## amorphous InGaZnO4 generated with a cooling rate of 270 K/ps, O atom (bonded to 3 In and 1 Ga at 1.95 to 2.20 Å), sample 1, generated by quenching, no defect introduced
r2SCAN with semicore states results
remark: such values missed their lab check; a learned potential made the glass
¹⁷O QCC (C_Q): 1.09 MHz